First-principles data

1. MoSn₂O₆ (10-1) (space group No. 14): r2SCAN γ_surf 0.54 J m⁻²